Computed values

the study of a defect (r²SCAN, against HSE06's band edges) predicts that interstitial H in chalcopyrite Ga2AsP (I-42d) has a defect's formation energy in mid-gap, under the growth that favours it of 2.31 eV.
the study of a defect (r²SCAN+rVV10, against HSE06's band edges) gives H_i in NiSi5P4 (I-4) a defect's formation energy in mid-gap, under the growth that favours it of 1.33 eV.
the study of a defect (r²SCAN+rVV10, against HSE06's band edges) gives Ga_Ge in NaGeB3 (R-3m) a defect's formation energy in mid-gap, under the growth that favours it of 0.84 eV.
the study of a defect (r²SCAN+rVV10, against HSE06's band edges) predicts that Mg_Bi in Bi2MgTe4 (C2/m) has a defect's formation energy in mid-gap, under the growth that favours it of 0.20 eV.
the study of a defect (r²SCAN+rVV10, against HSE06's band edges) predicts that H_i in TmCu3I6 (P-31m) has a defect's formation energy in mid-gap, under the growth that favours it of 1.46 eV.
the study of a defect (r²SCAN+rVV10, against HSE06's band edges, with one trapped carrier's self-interaction removed) predicts that Te_I in Li2AgI3 (Cmc2_1) has a defect's formation energy in mid-gap, under the growth that favours it of 0.65 eV.
the study of a defect (r²SCAN+rVV10, against HSE06's band edges) predicts that interstitial H in Mg2ZnTe3 (Cc) has a defect's formation energy in mid-gap, under the growth that favours it of 1.73 eV.
the study of a defect (r²SCAN+rVV10, against HSE06's band edges, with one trapped carrier's self-interaction removed) gives Li_Be in ZnBe3Se4 (Pmn2_1) a defect's formation energy in mid-gap, under the growth that favours it of -0.34 eV.
the study of a defect (r²SCAN+rVV10, against HSE06's band edges) predicts that H_i in RuAsTe (P2_1/c) has a defect's formation energy in mid-gap, under the growth that favours it of 1.48 eV.
the study of a defect (r²SCAN, against HSE06's band edges) gives Li_i in LuAlO3 (P6_3cm) a defect's formation energy in mid-gap, under the growth that favours it of 0.53 eV and a mid-gap cost of interstitial Li from its element of -0.14 eV.
the study of a defect (r²SCAN, against HSE06's band edges) predicts that H_i in MgZn3Se4 (P-43m) has a defect's formation energy in mid-gap, under the growth that favours it of 1.89 eV.
the study of a defect (r²SCAN, against HSE06's band edges) predicts that H_i in Sr3LaZr4AsO11 (P2_1) has a defect's formation energy in mid-gap, under the growth that favours it of 1.09 eV.
the study of a defect (r²SCAN, against HSE06's band edges, with one trapped carrier's self-interaction removed) gives Li on Zn's site in CuCd2Zn4AlS8 (P-42m) a defect's formation energy in mid-gap, under the growth that favours it of 0.17 eV.
the study of a defect (r²SCAN+rVV10, against HSE06's band edges, with one trapped carrier's self-interaction removed) gives H_i in Bi14O16(SO2)(SO4)4 (C2) a defect's formation energy in mid-gap, under the growth that favours it of 0.15 eV.
the study of a defect (r²SCAN, against HSE06's band edges) gives interstitial H in LaCu3Se3 (Pnma) a defect's formation energy in mid-gap, under the growth that favours it of 1.56 eV.
the study of a defect (r²SCAN+rVV10, against HSE06's band edges) predicts that S_Cl in CsHgCl3 (P3_2) has a defect's formation energy in mid-gap, under the growth that favours it of 1.29 eV.
the study of a defect (r²SCAN+rVV10, against HSE06's band edges) predicts that H_i in Sn3O2Br2 (Cmcm) has a defect's formation energy in mid-gap, under the growth that favours it of 1.45 eV.
the study of a defect (r²SCAN, against HSE06's band edges) gives N_O in Ga4As2O9 (Pmna) a defect's formation energy in mid-gap, under the growth that favours it of 3.15 eV.
the study of a defect (r²SCAN, against HSE06's band edges) gives N_O in x-Ca2SiO4 a defect's formation energy in mid-gap, under the growth that favours it of 1.94 eV.
the study of a defect (r²SCAN, against HSE06's band edges) predicts that H_i in AuScS2 (R-3m) has a defect's formation energy in mid-gap, under the growth that favours it of 1.76 eV.
the study of a defect (r²SCAN, against HSE06's band edges) gives H_i in Ga3Al4SbAs6 (Imm2) a defect's formation energy in mid-gap, under the growth that favours it of 1.55 eV.
the study of a defect (r²SCAN+rVV10, against HSE06's band edges, with one trapped carrier's self-interaction removed) predicts that Li on Mg's site in MgPdO3 (R-3) has a defect's formation energy in mid-gap, under the growth that favours it of 0.67 eV.
the study of a defect (r²SCAN+rVV10, against HSE06's band edges) gives H_i in Mg4TeSe3 (Pm-3m) a defect's formation energy in mid-gap, under the growth that favours it of 1.59 eV.
the study of a defect (r²SCAN, against HSE06's band edges) predicts that H_i in CuMgHgAlTe4 (I-4) has a defect's formation energy in mid-gap, under the growth that favours it of 1.76 eV.
the study of a defect (r²SCAN, against HSE06's band edges, with one trapped carrier's self-interaction removed) gives As_Se in Cu2Zn5BeAl2Se4S6 (C222) a defect's formation energy in mid-gap, under the growth that favours it of 0.54 eV.
the study of a defect (r²SCAN+rVV10, against HSE06's band edges, with one trapped carrier's self-interaction removed) gives B_C in GeSi3C4 (P6_3mc) a defect's formation energy in mid-gap, under the growth that favours it of 1.47 eV.
the study of a defect (r²SCAN, against HSE06's band edges) predicts that H_i in ErBO3 (R-3c) has a defect's formation energy in mid-gap, under the growth that favours it of 1.77 eV.
the study of a defect (r²SCAN, against HSE06's band edges) predicts that Pd_Ag in K3Na2Ag3Sn4O12 (C2/m) has a defect's formation energy in mid-gap, under the growth that favours it of 1.61 eV.
the study of a defect (r²SCAN, against HSE06's band edges) gives interstitial H in AgHg2AlTe4 (I-42m) a defect's formation energy in mid-gap, under the growth that favours it of 1.40 eV.
the study of a defect (r²SCAN+rVV10, against HSE06's band edges) predicts that Sn_Sb in BiSbO3 (P2_1/c) has a defect's formation energy in mid-gap, under the growth that favours it of 1.16 eV.
the study of a defect (r²SCAN+rVV10, against HSE06's band edges) predicts that N_C in BaSrC3 (P-1) has a defect's formation energy in mid-gap, under the growth that favours it of -0.10 eV.
the study of a defect (r²SCAN+rVV10, against HSE06's band edges, with one trapped carrier's self-interaction removed) predicts that B_Si in SiSe2 (Ibam) has a defect's formation energy in mid-gap, under the growth that favours it of 0.68 eV.